First-principles data

r²SCAN+rVV10 predicts that Rb2SmTiSe4 (R-3m) has a ρ of 4.96 g/cm³ and an E_hull (compound itself excluded from the hull) of 59 meV per atom.

r²SCAN+rVV10 gives AuInP2S6 (P-31c) an E_form of -0.33 eV per atom.

Experiment gives GeS2 (phase not stated) a formation enthalpy of -125.4 kJ/mol (298 K). DFT-PBE gives germanium(IV) sulfide (C2/m) an E_form of -0.20 eV per atom.

DFT-r2SCAN gives NaLaZn2Sn2 (P6_3/mmc) an E_form of -0.45 eV per atom.

r²SCAN+rVV10 predicts that CsSnF5 (P4/mmm) has a ρ of 4.02 g/cm³, an E_hull (compound itself excluded from the hull) of 20 meV per atom and a cohesive energy of 4.16 eV per atom.

In experiments on SbO2 (phase not stated), the density is 6.64 g/cm³ (artificial, from specific gravity) and the cohesive energy is 4.1853 eV per atom (0 K). r²SCAN+rVV10 gives clinocervantite (diantimony tetroxide) a ρ of 6.72 g/cm³, an E_hull (compound itself excluded from the hull) of -92 meV per atom and a cohesive energy of 4.40 eV per atom.

DFT-r2SCAN predicts that Na2HgO2 (Fddd) has a ρ of 5.80 g/cm³, an E_hull (compound itself excluded from the hull) of 59 meV per atom and a cohesive energy of 2.81 eV per atom.

DFT-PBE gives KCuZrSe3 (Cmcm) a total magnetic moment per atom of 0.00 Bohr magnetons per atom.